Simulation summary

compound  symmetry  system  method  remark  result
C₂MnY(11-20)  P6₃/mmc, No. 194  8.4 Å thick film  HISS  -  DOS within ~0.2 eV of EF 0.256 states/eV per atom; spin polarization near EF -27.38 %
ordered SrMg₀.₅Zn₀.₅(11-20)  R3m, No. 160  4.7 Å thick film  r2SCAN meta-GGA  -  work function 2.71 eV
Cd₂HgSTe₂  I-4m2, No. 119  -  SG4  -  mean atomic volume 30.9 Å³ per atom
V2FeGa  Ama2  (110) surface, 3.7 Å film  r2SCAN meta-GGA  -  DOS within ~0.2 eV of EF 0.841 states/eV per atom
In₃MoZr₄  P4/mmm, No. 123  -  PBEsol+DMFT  -  maximum dynamically screened moment of a d shell in the paramagnetic state 0.105 μ_B; largest unscreened (instantaneous) d-shell local moment 1.690 μ_B
ScAs3S6  P21/m  O substituting for S (site 2 of 6), 1 in 24  DFT-LDA  doubtful: it includes the strain energy of another functional's geometry  energy of substitution -0.79 eV
Ca₃Cu₄Si₂  C2/m, No. 12  neutral Va_Ca (13-fold site), 27-atom host supercell, chemical potentials taken from the elemental phases  DFT-LDA  doubtful: it includes the strain energy of another functional's geometry  formation enthalpy 3.25 eV
AlHf₂N MAX phase  -  -  PET-OMat-S (machine-learned potential)  -  polycrystalline shear modulus in the Voigt-Reuss-Hill approximation 97.98 GPa; Young's modulus E in the Hill approximation 241.8 GPa; elastic tensor component C11 277.2 GPa; elastic tensor component C12 74.12 GPa; elastic tensor component C13 100.0 GPa; elastic tensor component C33 258.6 GPa
calcium pyrotantalate(1 1 0)  C2/m, No. 12  5.4 Å thick film  AM05  -  CBM depth below vacuum 2.40 eV
H₄Mg₂Pt  Fmmm, No. 69  -  DFT (PBEsol)  doubtful: it relaxed to a cell whose proportions differ from the given one's by over 8%  DOS within ~0.4 eV of EF 0.101 states/eV per atom
S₄VW  Cm, No. 8  -  DFT-LDA  -  calculated Eg 0.00 eV
Sb₅SeY₆  C2/m, No. 12  As_Sb (site 2 of 3), substituted fraction x = 1/15  HSEsol  -  DOS within ~0.4 eV of EF 0.184 states/eV per atom
HgTeSe2  -  As substituting for Se in a sheet, 1 in 24  r2SCAN meta-GGA  -  net spin magnetization integrated over the cell 1 μ_B; largest atomic spin magnetic moment 0.102 μ_B
tungsten  Im-3m, No. 229  Pt_W, substituted fraction x = 1/32  r2SCAN meta-GGA  -  a 3.168 Å; avg. dopant–NN distance (8 neighbors) 2.779 Å; volume change per atom -0.034 %
As₃BrO₆Pb₂  P2₁/m, No. 11  Sn_As (site 1 of 3), substituted fraction x = 1/12  BEEF-vdW  -  net spin magnetization integrated over the cell 1 μ_B; largest atomic spin magnetic moment 0.319 μ_B
A15 Cr₃Pt  Pm-3n, No. 223  Re_Pt, doped with 25% rhenium  DFT-LDA  -  DOS within ~0.4 eV of EF 1.297 states/eV per atom